Calculations on the CaYS2(110) surface (space group P4/mmm, no. 123) (5.5 Å film) with MVS yield a density of states within about 0.2 eV of the Fermi level of 0.332 states/eV per atom.
Calculations on the TaPd2Au6(100) surface (space group C2/m, no. 12) (11.7 Å film) with MS-B86bl (remark: doubtful: it includes the strain energy of another functional's geometry) yield a surface energy of 1.01 J/m2.